DFT results

1. ZrMnTe₄ (P-3m1), using the TiMnTe₄ cell parameters: PBEsol+DMFT maximum long-time d-shell magnetic moment in the paramagnetic phase 3.066 μ_B, largest instantaneous d-shell moment m_inst 3.304 μ_B
2. TiCoPtZn (F-43m): PBEsol+DMFT (remark: not the ground state) maximum long-time d-shell magnetic moment in the paramagnetic phase 0.746 μ_B, largest instantaneous d-shell moment m_inst 1.595 μ_B, quasiparticle mass enhancement 2.272